Sc2InAlO6 (space group R3) (R3 order with 77% unlike pairs) was studied in MACE-MPA-0+D3(BJ) (machine-learned potential), where its ΔH$_{f}$ equals -3.10 eV/atom.

Within GFN1-xTB (tight binding), fluorite-type CoSi$_{2}$ (space group Fm$\bar{3}$m) (+3% axial strain along [110] at fixed cross-section) is found to have a wavenumber of the lowest-lying optical phonon at the Brillouin zone centre (negative if imaginary) of 263.4 cm-1.